First-principles data

| formula | symmetry | method | vt (polycrystal) [km s⁻¹] | ΘD (elastic) [K] |
|---|---|---|---|---|
| ordered Mg0.8Zn0.2S0.2Se0.8 | P1 | PET-MAD-S 1.6 (machine-learned potential) | 2.428 | 277.8 |
| ordered Mg0.5Cd0.5ZnSiO4 | Pm | SevenNet-0+D3(BJ) (machine-learned potential) | 3.337 | 525.6 |
| Fe12GaGe3 | Imm2 | PET-OMat-S (machine-learned potential) | 2.828 | 409.4 |
| In2Ga2N3As | Cm | r²SCAN | 2.798 | 369.6 |
| HfZr5B3N2 | Cm | PET-OMat-S (machine-learned potential) | 3.805 | 512.1 |
| Si3Ge2C3 | C2 | r²SCAN | 5.580 | 774.0 |
| La2Pt8NiPd | P-6m2 | HSE | 2.206 | 280.2 |
| Nb4MnFe5Al2 | Amm2 | PET-OMat-S (machine-learned potential) | 3.377 | 468.1 |